DFT results

cubic Cs2RbAgF6 (#225)
functional: GGA-PBEsol
remark: doubtful: the cell is unstable against strain in DFT
elastic stiffness coefficient c11: 1.95 GPa
elastic stiffness coefficient c12: 48.68 GPa
elastic stiffness coefficient c44: 5.00 GPa

rhombohedral CdCr2SnO6 (#146)
functional: DD-RSH-CAM
computed band-gap energy: 4.4 eV

monoclinic MoSe2 (#12), (100) biaxial strain, ε = +1.5%
functional: vdW-DF2
computed band-gap energy: 0.0 eV
experiment: MoSe2 (P63/mmc): band gap = 1.1 eV (n-type)

monoclinic PtTaNbTe6 (#8)
functional: rVV10
density of states within about 0.2 eV of the Fermi energy: 0.268 states/eV per atom